Computed values

* KGaPo2 (space group I4/mcm), (100) surface, 8.7 Å film: HSE12 calculated energy gap 2.10 eV
* ordered W0.25Mo0.75Ru(11-20) surface (space group P-6m2, no. 187), slab thickness = 4.1 Å: r²SCAN+SOC DOS within ~0.2 eV of EF 1.102 states/eV per atom
* ordered CuGaS0.5Te1.5 (space group C2, no. 5), Hg_Cu, on 1 of 8 sublattice sites: r2SCAN (remark: doubtful) ΔE_sub 1.32 eV
* Ca2AsH (space group P4/nmm, no. 129): r2SCAN calculated minimum vertical band gap 1.880 eV
* Co5Mo(10-10) surface (space group P-62m, no. 189), slab thickness = 15.1 Å: HSEsol DOS within ~0.2 eV of EF 0.351 states/eV per atom, spin polarisation near the Fermi level 22.13 %, largest single-site spin moment (m_max) 2.080 Bohr magnetons
* Sc3Ir2Zn (space group P4/mmm): v2-sregTM (remark: doubtful) DOS within ~0.2 eV of EF 0.309 states/eV per atom
* Al2Ir6B, (111) thin film, approximately 9 Å thick, indexed in the unit cell of the ordered structure: HSE06 workfunction 5.32 eV
* In3Ga2As4Sb (space group R3m), (11-20) surface, 6.4 Å film: r²SCAN+rVV10 E_vac − E_VBM 5.14 eV
* Nb5SiAs2 (space group I4/mcm, no. 140): r²SCAN-L DOS within ~0.4 eV of EF 0.551 states/eV per atom
* K2TlBr3 (space group Immm), (001) surface, 13.9 Å film: PBEsol specific surface energy 0.23 J m⁻²
* Nb2SnBaO8(100) surface (space group C2/m, no. 12), slab thickness = 13.5 Å: vdW-DF3-opt2 calculated energy gap 1.51 eV
* kyanite (Al2SiO5), Ru_Si (site 1 of 2), on 1 of 4 sublattice sites: r2SCAN cell length a 5.593 Å, lattice constant b 7.215 Å, c lattice constant 7.931 Å, average nearest-neighbor distance at the 4-coordinate dopant site 1.864 Å, lattice volume change on a per-atom basis 3.021 %
* SrO(10-11) surface (space group P6_3/mmc, no. 194), slab thickness = 9.0 Å: r2SCAN E_vac − E_VBM 4.58 eV
* Cu7Ag (space group Cmmm, no. 65), In_Ag, on 1 of 4 sublattice sites: r2SCAN ΔE_sub -0.23 eV
* MoVTa(100) surface (space group P4/nmm, no. 129), slab thickness = 6.2 Å: r²SCAN+SOC workfunction 3.85 eV
* RbAgF2 (space group R-3m), (10-10) surface, 4.7 Å film: PBEsol conduction band minimum below the vacuum level 2.49 eV
* GaIrYLa(010) surface (space group Amm2, no. 38), slab thickness = 10.4 Å: BLYP DOS within ~0.2 eV of EF 0.865 states/eV per atom
* SnGaNiSiO6 (space group R3, no. 146): vdW-DF2 (remark: doubtful) atomic volume 11.6 Å^3/atom
* Bi2Ti6As (space group P31m, no. 157): HSE06 DOS within ~0.4 eV of EF 0.572 states/eV per atom
* ordered Hf0.5Ti0.5SSe (space group Pm, no. 6), neutral V_S (next to 1 Hf and 2 Ti), pure-element reservoirs, 24-atom supercell: r²SCAN+D3(BJ) formation enthalpy 2.88 eV
* CuPt4Y2Ge3 (space group P-4m2, no. 115): r2SCAN cell length a 4.218 Å, c lattice constant 10.16 Å
* LaCa2N2(11-20) surface (space group R-3m, no. 166), slab thickness = 5.5 Å: r²SCAN+SOC workfunction 2.26 eV
* Sn5Ge3Si4 (space group Pm, no. 6): r²SCAN+rVV10+SOC DOS within ~0.4 eV of EF 0.082 states/eV per atom
* Sn3HfS4Se4 (space group Cm, no. 8), freestanding sheet, layer number N = 1: rVV10 (remark: doubtful) conduction band minimum below the vacuum level 6.01 eV